At the r2SCAN meta-GGA level, YRh2Pd3 (Cmmm) shows an ε″ (interband, 3 eV) of 12 and an ε″ (interband, 5 eV) of 6.6.